Simulation summary

Calculations on Mg4Au4Al3Ga (space group P-43m) with PET-OMAD-S (machine-learned potential) yield a Hill shear modulus of 24.71 GPa, a VRH-averaged elastic modulus E of 66.67 GPa, a highest phonon frequency at q = 0 for the cell used in the calculation of 277.6 cm^-1, an excess enthalpy over a mechanical mixture of F-43m MgAuGa and F-43m MgAuAl of 0.053 meV atom⁻¹, a νH of 0.349 and a longitudinal sound speed in the polycrystalline material of 3.826 km s⁻¹. With DFT-PBEsol, we obtain for BaZrN2 (space group P4/nmm, tetragonal) a Hill shear modulus of 40.34 GPa, a VRH-averaged elastic modulus E of 107.8 GPa, an elastic stiffness c11 of 161.3 GPa, an elastic stiffness c12 of 120.7 GPa and an elastic stiffness c13 of 75.66 GPa. Calculations on B4N2PAs (space group P3m1, trigonal) with HISS yield a Hill shear modulus of 190.4 GPa, a VRH-averaged elastic modulus E of 448.3 GPa, an elastic stiffness c11 of 466.4 GPa, an elastic stiffness c12 of 118.7 GPa, an elastic stiffness c13 of 58.57 GPa and an elastic stiffness c33 of 695.4 GPa. With SevenNet-0 (machine-learned potential), we obtain for CaY2InO (space group P4/mmm, tetragonal) a Hill shear modulus of 33.28 GPa, a VRH-averaged elastic modulus E of 86.26 GPa, an elastic stiffness c11 of 132.8 GPa, an elastic stiffness c12 of 60.49 GPa, an elastic stiffness c13 of 38.94 GPa and an elastic stiffness c33 of 103.3 GPa.